First-principles data

Calculations on NaInSn2P4 (I-4) with HSE06 yield a calculated band gap of 1.20 eV.
Calculations on Pb3MnTe4 (Pm-3m) with HSE06 yield a calculated band gap of 0.41 eV.
With HSE06, we obtain for BaCu2SnTe4 (Ama2) a calculated band gap of 1.01 eV.
With r2SCAN+U, we obtain for NiCr2GeO6 (R3) a calculated band gap of 3.17 eV.
Calculations on K5CuO2(O2) (C2/c) with r2SCAN+U yield a calculated band gap of 1.92 eV.
Calculations on Cd2AsP (P21/c) with HSE06 yield a calculated band gap of 0.90 eV.
With HSE06, we obtain for CsGaSn24Ge4Sb4 (F-43m) a calculated band gap of 0.74 eV.
Calculations on Cd3ZnTe4 (I-42m) with HSE06+D3 yield a calculated band gap of 1.83 eV.
With HSE06, we obtain for HgTc2O8 (P-3) a calculated band gap of 3.60 eV.
With HSE06, we obtain for PtSnO4 (Pnma) a calculated band gap of 3.14 eV.
With r2SCANh, we obtain for InNbO3 (R-3) a calculated band gap of 1.65 eV.
Calculations on Ca2AgBiTe4 (Cmmm) with r2SCAN+rVV10 yield a calculated band gap of 0.16 eV.